{"compound": "I atom transfer from adsorbed Al(CH3)I2 to the Al-terminated Al3Ta(110) surface, leaving Al(CH3)I*", "method": "rev-vdW-DF2", "remark": "this method missed its lab check", "activation barrier relative to the adsorbed reactant [eV]": 0.32, "transition-state energy referenced to the vapour-phase reactant [eV]": -1.87}
{"compound": "gaseous MoO2F2⁺", "system": "doublet, cation of: difluorodioxomolybdenum", "method": "ωB97X-D3(BJ)", "zero point energy (ZPE) [eV]": 0.278, "lowest normal-mode frequency (harmonic) [cm-1]": 194, "highest harmonic vibrational frequency [cm-1]": 1063}